Within DFT-r2SCAN, a Ga atom (bonded to 4 O; 2.68 Å from the defect) at an O vacancy (charge +2; the missing O was bonded to 1 In, 1 Ga and 1 Zn; nearest metals Ga at 2.3 Å, Zn at 2.4 Å, In at 2.5 Å, Ga at 2.7 Å and Zn at 3.2 Å) in amorphous oxide with a metal composition of In:Ga:Zn = 1:3:6 (remark: such values missed their lab check; a learned potential made the glass; the sign means little, as η is near 1) is found to have a quadrupole coupling C_Q of ⁷¹Ga of 13.3 MHz and a field-gradient asymmetry η of 0.94.
Within transition-state theory on PBE0-D3(BJ), the gas-phase reaction TaF4(NEtMe) → TaF4(NHMe) + C2H4 (remark: not checked against measurements) is found to have a log10 of the high-pressure rate constant in s⁻¹ (200 °C) of -18.5, a log10 of the high-pressure rate constant in s⁻¹ (300 °C) of -12.8 and a log10 of the high-pressure rate constant in s⁻¹ (400 °C) of -8.8.